Computed values

With GW (G0W0 from HSE06), we obtain for Ge2SeTe in Pmn21 (+1.2% biaxial strain in the (010) plane) a calculated smallest direct gap of 1.130 eV.